Calculated properties

Calculations on Hf5C2N3 (R-3m) with optB88-vdW yield a density of states within about 0.4 eV of the Fermi level of 0.236 states/eV per atom.

With PET-OMat-S (machine-learned potential), we obtain for a (11-20)-oriented surface of hexagonal molybdenum phosphide (4.8 Å film) a surface energy of 2.17 J/m2.

With r²SCAN, we obtain for the (001) surface of VW2Si6 (Immm) (4.8 Å film) a computed band gap of 0.00 eV.

With rigid-ion Morse (force field), we obtain for orthorhombic TiGe2O6 (C222, orthorhombic) a volume of 17.8 Å³/atom.